OsTlOCl₄ in C2/m by SCAN+rVV10 => electronic DOS in a window of about ±0.2 eV centered on the Fermi energy 0.421 states/eV per atom